According to DFT (r2SCAN), KTaO3 in Pm-3m has a density of 7.01 g cm⁻³, a formation energy with respect to competing phases of -97 meV/atom and an E_coh of 6.39 eV per atom. As measured, it has a density of 7.022 g/cm³ (cubic perovskite, calculated from crystal structure).
According to DFT (r2SCAN), Ca1 Pd1 Po1 in F-43m, no. 216 has a density of 7.55 g cm⁻³, an E_coh of 3.83 eV per atom and a DOS at E_F of 0.01 per eV per atom.
At the r2SCAN+D4 level, Cl3 I4 P1 in Cm, no. 8 shows a density of 3.26 g cm⁻³.
At the r2SCAN+rVV10 level, F3 Pb1 Tl1 in R3c, no. 161 shows a density of 8.14 g cm⁻³, a formation energy with respect to competing phases of 39 meV/atom and an E_coh of 3.89 eV per atom.
At the DFT (r2SCAN) level, Ti2FeCo6Ge3 in Immm shows a density of 8.33 g cm⁻³, a formation energy with respect to competing phases of 12 meV/atom, an E_coh of 4.89 eV per atom and a DOS at E_F of 0.21 per eV per atom.
At the r2SCAN+U+rVV10 level, H3 La3 O8 V1 in P2_1/m, no. 11 shows a density of 5.35 g cm⁻³ and a formation energy with respect to competing phases of -5 meV/atom.
At the r2SCAN+rVV10 level, Br1 Ca2 Cl5 Cs2 in Amm2, no. 38 shows a density of 3.25 g cm⁻³, a formation energy with respect to competing phases of 29 meV/atom and an E_coh of 3.98 eV per atom.
According to r2SCAN+rVV10, Au2 Eu3 Sb4 Zn2 in P-3m1, no. 164 has a density of 8.45 g cm⁻³, a formation energy with respect to competing phases of 7 meV/atom, an E_coh of 3.47 eV per atom and a DOS at E_F of 0.17 per eV per atom.
According to DFT (r2SCAN), Ge2 La1 Mn1 in Cmcm, no. 63 has a density of 6.62 g cm⁻³, a formation energy with respect to competing phases of 14 meV/atom, an E_coh of 4.41 eV per atom and a DOS at E_F of 0.37 per eV per atom.
At the DFT (r2SCAN) level, Co4 Cs1 S4 in Cmmm, no. 65 shows a density of 3.96 g cm⁻³, a formation energy with respect to competing phases of 46 meV/atom, an E_coh of 4.10 eV per atom and a DOS at E_F of 0.20 per eV per atom.
According to DFT (r2SCAN), Ca2AlSbO6 in R-3 has a density of 4.88 g cm⁻³, a formation energy with respect to competing phases of 13 meV/atom and an E_coh of 5.52 eV per atom.
At the DFT (r2SCAN) level, Cu1 Gd1 K1 O3 in C2/m, no. 12 shows a density of 5.93 g cm⁻³, a formation energy with respect to competing phases of -15 meV/atom and an E_coh of 5.11 eV per atom.
At the r2SCAN+U level, Cs3Na2Ni2F12 in Cm shows a density of 4.01 g cm⁻³ and a formation energy with respect to competing phases of 45 meV/atom.
According to r2SCAN+U, Ba2 La1 Mo1 O6 in C2/m, no. 12 has a density of 6.29 g cm⁻³ and a formation energy with respect to competing phases of 15 meV/atom.
According to r2SCAN+U, La2 Mn1 Mo1 O6 in P2_1/c, no. 14 has a density of 6.56 g cm⁻³ and a formation energy with respect to competing phases of 8 meV/atom.
At the DFT (PBE) level, Cd1 Na2 Sb2 Zn1 in Pmn2_1, no. 31 shows a density of 4.95 g cm⁻³, a formation energy with respect to competing phases of 14 meV/atom, an E_coh of 1.88 eV per atom and a DOS at E_F of 0.015 per eV per atom.
According to DFT (r2SCAN), Fe3 Mn1 S6 Y2 in C2/m, no. 12 has a density of 4.56 g cm⁻³, a formation energy with respect to competing phases of 204 meV/atom and an E_coh of 4.77 eV per atom.
At the rev-vdW-DF2 level, K1 O6 Sb1 Tl2 in C2/m, no. 12 shows a density of 6.00 g cm⁻³.
According to DFT (r2SCAN), Ge2 La1 Ni2 in I4/mmm, no. 139 (treated as non-magnetic) has a density of 7.69 g cm⁻³, an E_coh of 4.90 eV per atom and a DOS at E_F of 0.80 per eV per atom.
At the r2SCAN+U level, Cu1 Na4 Ni3 O8 in C2/m, no. 12 shows a density of 4.74 g cm⁻³ and a formation energy with respect to competing phases of 26 meV/atom.
At the r2SCAN+D3 level, I1 S1 Sc1 in Pmmn, no. 59 shows a density of 3.82 g cm⁻³ and a formation energy with respect to competing phases of -10 meV/atom.
At the r2SCAN+rVV10 level, F1 I1 Sn1 in Pnma, no. 62 shows a density of 5.50 g cm⁻³, a formation energy with respect to competing phases of 31 meV/atom and an E_coh of 3.40 eV per atom.
According to DFT (r2SCAN), Ba1 Sb2 Zn2 in Pnma, no. 62 has a density of 6.09 g cm⁻³, a formation energy with respect to competing phases of -65 meV/atom and an E_coh of 2.69 eV per atom.
According to DFT (r2SCAN), La2Cu2Tl in P4/mbm has a density of 8.26 g cm⁻³, a formation energy with respect to competing phases of 20 meV/atom, an E_coh of 3.86 eV per atom and a DOS at E_F of 0.69 per eV per atom.
At the DFT (PBE) level, Ga2 Pt5 in C2/m, no. 12 shows a density of 17.20 g cm⁻³, a formation energy with respect to competing phases of 28 meV/atom, an E_coh of 5.16 eV per atom and a DOS at E_F of 0.49 per eV per atom.
According to r2SCAN+U+rVV10, F4 Mn1 Tl1 in P-1, no. 2 has a density of 6.45 g cm⁻³ and a formation energy with respect to competing phases of 61 meV/atom.
According to DFT (r2SCAN), Ga5 Os3 Y4 in Amm2, no. 38 has a density of 9.54 g cm⁻³, a formation energy with respect to competing phases of 91 meV/atom, an E_coh of 5.10 eV per atom and a DOS at E_F of 0.59 per eV per atom.
At the r2SCAN+U level, Cs2 K1 Mn1 O4 in P2_1/m, no. 11 shows a density of 4.12 g cm⁻³.
At the DFT (r2SCAN) level, BeB2ON2 in Cmc21 shows a density of 3.30 g cm⁻³ and an E_coh of 6.48 eV per atom.
According to r2SCAN+rVV10, Co1 F4 Li1 in P2_1/c, no. 14 has a density of 3.76 g cm⁻³ and an E_coh of 4.25 eV per atom.
At the r2SCAN+rVV10 level, Cs2 S1 in Fm-3m, no. 225 shows a density of 3.76 g cm⁻³, a formation energy with respect to competing phases of 15 meV/atom and an E_coh of 2.81 eV per atom. As measured, Cs2 S1 (Pnma) has a density of 4.19 g/cm³ (direct density measurement) and a cohesive energy of 191 kcal/mol (298 K).
At the DFT (r2SCAN) level, Au1 La2 N1 in P6_3/mmc, no. 194 shows a density of 8.66 g cm⁻³, a formation energy with respect to competing phases of 152 meV/atom, an E_coh of 5.08 eV per atom and a DOS at E_F of 0.79 per eV per atom.